1. AlTaO4 [Cmc21], +6.75% shear strain between [001] and [010]: r²SCAN elastic strain energy 17.90 meV atom⁻¹, shear stress σs 7.028 GPa
2. Ta6GeSi [Pm-3], +1% biaxial strain in the (001) plane: MACE-MPA-0 (machine-learned potential) elastic strain energy 4.077 meV atom⁻¹, average of the two in-plane principal stresses (tension taken as positive) 3.832 GPa
3. Zr4Co2In5 [P2/m], +3% biaxial strain in the (001) plane, other dimensions held: PET-OMAD-S (machine-learned potential) elastic strain energy 19.72 meV atom⁻¹, average of the two in-plane principal stresses (tension taken as positive) 5.135 GPa
4. tetragonal Ga2AlP3 [I-4m2, #119], -2.4% equibiaxial strain in (001): PBE elastic strain energy 10.67 meV atom⁻¹, average of the two in-plane principal stresses (tension taken as positive) -3.422 GPa
5. Ba2TiSnO6 [Amm2], +2.4% uniaxial strain along [001], other dimensions held: PBEsol elastic strain energy 4.791 meV atom⁻¹, uniaxial stress σ (positive in tension) 4.899 GPa
6. HgZnSTe [P3m1], +1.5% biaxial strain in the (0001) plane, other dimensions held: PET-OMat-S (machine-learned potential) elastic strain energy 4.060 meV atom⁻¹, average of the two in-plane principal stresses (tension taken as positive) 1.470 GPa
7. α-Bi2SeO5, uniaxial strain ∥ [001]: +0.5%: SevenNet-l3i5+D3(BJ) (machine-learned potential) elastic strain energy 0.113 meV atom⁻¹, uniaxial stress σ (positive in tension) 0.450 GPa
8. β-TaNO, uniaxial strain ∥ [100]: +3%: SevenNet-l3i5 (machine-learned potential) elastic strain energy 7.584 meV atom⁻¹, uniaxial stress σ (positive in tension) 7.418 GPa
9. monoclinic Ga4Al2P5Sb [Cm, #8], +1.6% equibiaxial strain in (010): GFN1-xTB (tight binding) elastic strain energy 4.814 meV atom⁻¹, average of the two in-plane principal stresses (tension taken as positive) 2.059 GPa
10. trigonal ordered ZnS0.5Se0.5 [P3m1, #156], uniaxial strain ∥ [0001]: -1.5%: PBE elastic strain energy 1.940 meV atom⁻¹, uniaxial stress σ (positive in tension) -1.642 GPa
11. berlinite (aluminum phosphate) [P3221, #154], uniaxial strain ∥ [11-20]: -3%: PET-OMat-S (machine-learned potential) elastic strain energy 2.527 meV atom⁻¹, uniaxial stress σ (positive in tension) -1.942 GPa
12. tetragonal ordered In0.5Ga0.5Te [I4/mcm, #140], +3.6% equibiaxial strain in (001): r²SCAN elastic strain energy 10.22 meV atom⁻¹, average of the two in-plane principal stresses (tension taken as positive) 1.440 GPa
13. β-silicon nitride, uniaxial strain ∥ [0001]: -1%: LDA elastic strain energy 1.694 meV atom⁻¹, uniaxial stress σ (positive in tension) -5.293 GPa
14. BiInSe3, sheet, +3% biaxial strain in its plane: PBE+rVV10L elastic strain energy 13.45 meV atom⁻¹, mean in-plane stress (σxx + σyy)/2 (negative in compression) 2.373 N/m
15. cubic ReSTe [F-43m, #216], +1.5% equibiaxial strain in (001): PBE elastic strain energy 3.579 meV atom⁻¹, average of the two in-plane principal stresses (tension taken as positive) 1.691 GPa
16. triclinic CHfSiO6 [P1, #1], +2% equibiaxial strain in (100): PET-OMat-S+D3(BJ) (machine-learned potential) elastic strain energy 7.080 meV atom⁻¹, average of the two in-plane principal stresses (tension taken as positive) 4.552 GPa
17. orthorhombic W2MoO9 [Cmmm, #65], +2.25% equibiaxial strain in (001): PET-OMAD-S (machine-learned potential) elastic strain energy 20.06 meV atom⁻¹, average of the two in-plane principal stresses (tension taken as positive) 9.152 GPa
18. sphalerite (zinc sulfide), +1% equibiaxial strain in (111): LDA elastic strain energy 1.881 meV atom⁻¹, average of the two in-plane principal stresses (tension taken as positive) 1.610 GPa
19. BiSbSTe2, nanosheet, strained +4.5% along both in-plane axes: PBE elastic strain energy 30.80 meV atom⁻¹, mean in-plane stress (σxx + σyy)/2 (negative in compression) 3.097 N/m
20. trigonal Ge5Si2C [P3m1, #156], uniaxial strain ∥ [11-20]: -3%: LDA elastic strain energy 8.234 meV atom⁻¹, uniaxial stress σ (positive in tension) -4.758 GPa
21. RuNbO4 [Cmmm], +2% biaxial strain in the (001) plane, other dimensions held: SevenNet-0 (machine-learned potential) elastic strain energy 11.57 meV atom⁻¹, average of the two in-plane principal stresses (tension taken as positive) 7.601 GPa
22. tetragonal LiMg6GaO8 [P4/mmm, #123], uniaxial strain ∥ [110]: -1%: CHGNet 0.3.0 (machine-learned potential) elastic strain energy 0.614 meV atom⁻¹, uniaxial stress σ (positive in tension) -2.144 GPa
23. tetragonal calcium titanate perovskite, +1% equibiaxial strain in (001): rigid-ion Morse (force field) elastic strain energy 1.884 meV atom⁻¹, average of the two in-plane principal stresses (tension taken as positive) 2.649 GPa
24. BaSrTi2O6 [P4/mmm], +1.6% uniaxial strain along [001]: PET-MAD-S 1.6 (machine-learned potential) elastic strain energy 2.431 meV atom⁻¹, uniaxial stress σ (positive in tension) 3.954 GPa
25. orthorhombic Fe3Co4PtPd4 [Pmm2, #25], -2.25% (010) biaxial strain, out-of-plane dimension fixed: PBEsol (remark: doubtful) elastic strain energy 20.56 meV atom⁻¹
26. hexagonal ordered Hf0.25Zr0.75 [P63/mmc, #194], -1.6% equibiaxial strain in (0001): PET-OMAD-S (machine-learned potential) elastic strain energy 5.226 meV atom⁻¹, average of the two in-plane principal stresses (tension taken as positive) -2.321 GPa
27. orthorhombic MgZn2O3 [Cmc21, #36], uniaxial strain ∥ [010]: -3%: rigid-ion Morse (force field) elastic strain energy 3.117 meV atom⁻¹, uniaxial stress σ (positive in tension) -2.728 GPa
28. orthorhombic ordered InAs0.5Sb0.5 [C222, #21], uniaxial strain ∥ [100]: -1.5%: PET-OMat-S (machine-learned potential) elastic strain energy 2.719 meV atom⁻¹, uniaxial stress σ (positive in tension) -2.245 GPa
29. monoclinic TaSbO5 [P2/m, #10], +2.4% (001) biaxial strain, out-of-plane dimension fixed: PBE elastic strain energy 22.41 meV atom⁻¹, average of the two in-plane principal stresses (tension taken as positive) 10.27 GPa
30. CdHgO2 [P4/mmm], +1.5% uniaxial strain along [100]: SevenNet-l3i5 (machine-learned potential) elastic strain energy 0.843 meV atom⁻¹, uniaxial stress σ (positive in tension) 1.246 GPa
31. cubic cobalt antimony sulfide [P213, #198], -0.8% equibiaxial strain in (001): PBEsol elastic strain energy 2.194 meV atom⁻¹, average of the two in-plane principal stresses (tension taken as positive) -2.703 GPa
32. trigonal ordered Mg0.5Cd0.5S0.5Se0.5 [P3m1, #156], -2.4% equibiaxial strain in (10-10): PBE elastic strain energy 7.154 meV atom⁻¹, average of the two in-plane principal stresses (tension taken as positive) -1.726 GPa